crystal & space group & system & functional & remark & result \\
\hline
W2MnPtNi2 & P4mm & +0.8% biaxial strain in the (100) plane & DFT (r2SCAN) & - & N(E) within ~0.4 eV of E$_F$ 0.770 states/eV per atom; largest atomic spin magnetic moment 3.453 μ_B \\
Be$_2$HgSe$_3$TeZn & Cm, monoclinic & under biaxial strain of +1.6% in the (001) plane & PET-MAD-S 1.6 (machine-learned potential) & - & cell volume per atom 23.3 Å^3/atom \\
YAlCl$_6$ & C2 & +2% biaxial strain in the (001) plane & HSE06+D3 & - & theoretical smallest direct gap 5.866 eV; energy relative to the unstrained structure 3.707 meV atom⁻¹; average in-plane normal stress (+ tensile, − compressive) 1.209 GPa \\
MgPbSSe & R$\bar{3}$m, rhombohedral & 12% unlike-species pairs, R3m ordering & DFT-PBEsol & - & cell volume per atom 22.8 Å^3/atom \\
AlN$_3$Ti$_4$ MAX phase & - & [1$\bar{1}$00], [11$\bar{2}$0] shear strain component = +1.8% & MACE-MPA-0 (machine-learned potential) & - & energy relative to the unstrained structure 1.583 meV atom⁻¹; shearing stress 2.489 GPa \\
Sr2Ca2MgCdP4 & Cm & +1% uniaxial strain along [100] & Hartree-Fock & - & theoretical energy band gap 7.18 eV \\
CoGeHf & Pnma, orthorhombic & +0.5% uniaxial strain parallel to [010] & PET-OMAD-S (machine-learned potential) & - & energy relative to the unstrained structure 0.136 meV atom⁻¹; uniaxial stress (tension positive) 0.630 GPa \\
Ga$_2$MgSSe$_3$ & P1, triclinic & - & mBJ & doubtful & orientationally averaged effective hole mass (harmonic average) 0.680 m₀ \\
C5H8F4N2O & C2/c & - & HSE06+D3(BJ) & - & theoretical energy band gap 6.43 eV \\
AlCoU & P$\bar{6}$2m, hexagonal & - & PET-OMat-S (machine-learned potential) & - & cell volume per atom 16.6 Å^3/atom \\
MoRu & R$\bar{3}$m, rhombohedral & - & rSCAN & - & N(E) within ~0.2 eV of E$_F$ 0.986 states/eV per atom; mean magnitude of the group velocity on the Fermi surface 5.693 10⁵ m/s \\
Fe2PtAgNi4 & P4/mmm & - & DFT (r2SCAN) & - & total magnetic moment per atom 1.23 μ_B/atom \\